DFT results

HfO2 in the polar orthorhombic phase (space group Pca2_1, No. 29) with uncompensated V_O on 1.56% of O sites, (001) epilayer, biaxial strain ε_∥ = +2%, cell contents Hf32O63 by r²SCAN+rVV10 -> mean atomic charge of Hf from Bader analysis 2.70 e, mean atomic charge of O from Bader analysis -1.37 e